DFT results

Compound, Symmetry, System, Theory, Remark, Result
alpha-Al2O3, R-3c, "W on Al's site, net spin 2 μB at charge +1 and 3 μB at charge 0", HISS, a lower state was found; such values missed their lab check, "vertical emission energy for radiative capture of an electron by the defect in charge state +1 3.36 eV; vertical optical ionization energy, electron to the conduction band, initial charge state 0 5.74 eV; vertical luminescence energy for valence-band hole capture, initial defect charge 0 3.71 eV; vertical valence-band-to-defect transition energy, initial charge +1 6.09 eV"
ferroelectric orthorhombic HfO2, -, "C_{O} center, oxygen site having 4 hafnium neighbours, mean distance 2.18 Å, excess of spin-up over spin-down worth 0 μB at charge +2 and 1 μB at charge +1, charge +1 relaxed to a metastable form", HISS, it has rearranged away from the named sites; such values missed their lab check, "vertical emission energy for radiative capture of an electron by the defect in charge state +2 0.55 eV; vertical optical ionization energy, electron to the conduction band, initial charge state +1 3.06 eV; vertical luminescence energy for valence-band hole capture, initial defect charge +1 3.91 eV; vertical valence-band-to-defect transition energy, initial charge +2 6.42 eV"